compound	space group	case	theory	remark	result
methylated amorphous SiO2 with 2.8 × 10¹⁴ Si-CH3/cm² and 1.4 × 10¹⁴ OH/cm² (SiOCH model)	-	reaction O-H* + SiMe2(NMe2)2 → O-SiMe2(NMe2)* + HNMe2 (SiMe2(NMe2)2 = bis(dimethylamino)dimethylsilane), cell footprint 1.45 nm²	r²SCAN+rVV10	not checked against measurements; one patch of a glass that a learned potential made; the slab may have a lower form	reaction energy to the adsorbed products, relative to the separated reactants -1.52 eV; overall reaction energy, separated reactants to separated products -1.10 eV; energy required to desorb the gaseous product 0.42 eV
the gas-phase dissociative electron attachment e⁻ + AlMe2(CH2Ph) → AlMe2 + CH2Ph⁻	-	-	PBE0-D3(BJ)//ωB97X-D3(BJ)	not checked against measurements	0 K thermochemical threshold energy 2.07 eV
Si0.5Ge0.5(100)-(2×1) slab with every dimer atom bonded to a single Cl	-	etch step (*Si)SiCl3 → *SiCl + SiCl2(g) (SiCl2 leaving; once the site has reacted with 2 Cl2), simulation cell with a 1.22 nm² cross-section parallel to the surface	r²SCAN+rVV10	this method missed its lab check on barriers; a better way to the gas may need less; includes the strain of a crowded layer; one random arrangement of the alloy	effective barrier including desorption, defined as the largest rise from any state to a later state 0.97 eV
aqueous cleavage of the Si-O bond of SiF3-OB(OH)3⁻ (a cluster model of borosilicate glass) by HF with H3O⁺	-	explicit solvation by 3 extra waters, 1 molar etchant in preassociated form, associative channel	PBE0-D3(BJ)/SMD//B3LYP-D4	this method missed its lab check	Gibbs free energy of the reactant complex relative to the separated reactants at 25 °C -23.2 kJ mol⁻¹; first transition-state free energy with respect to infinitely separated reactants (silicon–fluorine bond formation and hydrogen transfer, 25 °C) 1.4 kJ mol⁻¹; G_rel of the 1st intermediate (adduct, T = 25 °C, referenced to separated reactants) -37.0 kJ mol⁻¹; G_rel of intermediate 2 (adduct, 25 °C, reference: reactants at infinite separation) -24.0 kJ mol⁻¹; TS3 free energy referenced to the free reactants (Si-O bond making, 25 °C) -4.5 kJ mol⁻¹; free energy of adduct intermediate IM3 with respect to the isolated reactants at 25 °C -34.0 kJ mol⁻¹
Al2Ti	Cmmm, orthorhombic	Al-Ti divacancy, with lattice parameters ordered a < b	RPBE + transition-state theory with r²SCAN vibrations	the same calculation in r2SCAN missed its lab check on diffusion in compounds; a lower path may exist	log10 D_d ∥ a (defect diffusivity in cm²/s, T = 300 °C) -14.0
180° DW on (31-40) in wurtzite-type AlP	-	IDB*, kink density 1 per 3.5 cells, wall displacement via kink migration, ε_xx = ε_yy = -3% with z along the polar axis	HSE06 on r²SCAN+rVV10 geometries	not checked against measurements; small changes of the gap are unreliable	computed band-gap energy (of a single domain, on the supercell's k-mesh) 2.54 eV; computed band-gap energy (with the walls, on the supercell's k-mesh) 2.59 eV; valence-band edge shift with respect to the single domain -0.03 eV; conduction-band edge shift relative to a single domain 0.02 eV
the reaction CO2* → CO* + O* on Si-terminated MnP-type RhSi(011) (axes b < a < c)	-	-	harmonic transition-state theory on rev-vdW-DF2	this method missed its lab check on barriers	log10 of the rate constant of the forward reaction in s⁻¹ at 200 °C 6.9; log10 of the rate constant of the forward reaction in s⁻¹ at 300 °C 8.1; log10 of the rate constant of the forward reaction in s⁻¹ at 400 °C 8.9; log10 of the backward rate constant in site⁻¹ s⁻¹ at 300 °C and unit coverages 10.6; log₁₀ of the surface reaction probability per collision from the gas phase at 300 °C -1.7
a-HfO2 slab with 6.7 surface OH per nm²	-	reaction C3H9Si* + H2O → C3H10OSi + H* at a full inhibitor layer of (diethylamino)trimethylsilane (bound by SiMe3(NEt2) + H* → SiC3H9* + C4H11N; 2.5 per nm²), cell footprint 1.19 nm²	r²SCAN+rVV10	one patch of a glass that a learned potential made	newly formed H-O bond length in the product 0.96 angstrom